Calculated properties

| Compound | Symmetry | Functional | Bulk modulus [GPa] |
|---|---|---|---|
| NiV2O6 | C2/m | MACE-MPA-0 (machine-learned potential) | 56 |
| Mg3CdZn2Se6 | P3m1 | DFT (PBEsol) | 53 |
| ZrSiC2 | P3m1 | DFT (PBEsol) | 165 |
| Zr2AgCu intermetallic | P4mm | EAM (force field) | 103 |